Simulation summary

ordered In<sub>0.4</sub>Ga<sub>0.6</sub>As (space group I-4m2, #119), under uniaxial strain of +2.25% in the [110] direction
functional: DFT-PBEsol
mean transverse strain: -0.719 %

ordered W<sub>0.375</sub>Mo<sub>0.625</sub>N (space group P3m1, #156), under uniaxial strain of +1.6% in the [0001] direction
functional: DFT (r2SCAN)
mean transverse strain: -0.362 %

Ga4Te2SeS (space group P3m1), -1.6% uniaxial strain along [11-20]
functional: PBE+D3(BJ)
mean transverse strain: 0.396 %

ordered ZnS<sub>0.625</sub>Se<sub>0.375</sub> (space group P3m1, #156), under uniaxial strain of -1% in the [1-100] direction
functional: DFT (r2SCAN)
mean transverse strain: 0.292 %

Al3Ni2 (space group R-3m), +1% uniaxial strain along [0001]
functional: DFT-PBE
mean transverse strain: -0.349 %

Hf5CN4 (space group R-3m), +1.5% uniaxial strain along [1-100]
functional: DFT-PBE
mean transverse strain: -0.398 %

GaCo<sub>3</sub>Mn<sub>3</sub>Ge (space group P4mm, #99), under uniaxial strain of +1% in the [001] direction
functional: DFT-PBEsol
mean transverse strain: -0.419 %

Pr<sub>2</sub>O<sub>3</sub> (space group P-3m1, #164), under uniaxial strain of -0.5% in the [0001] direction
functional: DFT-PBEsol
mean transverse strain: 0.125 %

ordered Ta<sub>0.5</sub>Nb<sub>0.5</sub>Co<sub>3</sub> (space group P4/mmm, #123), under uniaxial strain of +3% in the [001] direction
functional: DFT-PBEsol
mean transverse strain: -0.905 %

Pd<sub>3</sub>Co<sub>7</sub> (space group P3m1, #156), under uniaxial strain of +0.5% in the [1-100] direction
functional: DFT-PBE
mean transverse strain: -0.155 %

2H-WSe<sub>2</sub> (space group P6<sub>3</sub>/mmc, #194), under uniaxial strain of -4.5% in the [0001] direction
functional: PBE+D3(BJ)
mean transverse strain: 0.378 %

Zr<sub>3</sub>Hf<sub>2</sub>CN<sub>4</sub> (space group I4mm, #107), under uniaxial strain of +2% in the [110] direction
functional: DFT-PBE
mean transverse strain: -0.344 %

ordered Mg<sub>0.375</sub>Cd<sub>0.625</sub> (space group P3m1, #156), under uniaxial strain of -1.5% in the [1-100] direction
functional: DFT-PBEsol
mean transverse strain: 0.664 %

MgTe (space group P63mc), +2% uniaxial strain along [11-20]
functional: DFT-PBEsol
mean transverse strain: -0.728 %

Ti3AlC2 (space group P63/mmc), +1.5% uniaxial strain along [0001]
functional: DFT-PBEsol
mean transverse strain: -0.232 %

VWS4 (space group P-6m2), -0.5% [1-100] uniaxial strain
functional: PBE+D3(BJ)
mean transverse strain: 0.084 %

NiCo<sub>3</sub>Si<sub>4</sub> (space group R3, #146), under uniaxial strain of +2.4% in the [0001] direction
functional: DFT (LDA)
mean transverse strain: -0.642 %

α-Mg, under uniaxial strain of +0.75% in the [11-20] direction
functional: DFT-PBEsol
mean transverse strain: -0.441 %

LuCoGa5 (space group P4/mmm), -1% uniaxial strain along [001]
functional: DFT-PBE
mean transverse strain: 0.277 %

h-BN (space group P63/mmc), -1% uniaxial strain along [1-100]
functional: rev-vdW-DF2
mean transverse strain: 0.086 %

ZnAgMn<sub>6</sub>N<sub>2</sub> (space group P4/mmm, #123), under uniaxial strain of +1% in the [110] direction
functional: DFT (LDA)
mean transverse strain: -0.305 %

SnSb (space group P4/mmm, #123), under uniaxial strain of +1.5% in the [110] direction
functional: DFT-PBE
mean transverse strain: -0.693 %

Ni<sub>2</sub>BaPAs (space group P4mm, #99), under uniaxial strain of +1.6% in the [110] direction
functional: DFT-PBE
mean transverse strain: -0.589 %

In2Ga2As3Sb (space group R3m), -1.5% uniaxial strain along [0001]
functional: DFT-PBEsol
mean transverse strain: 0.389 %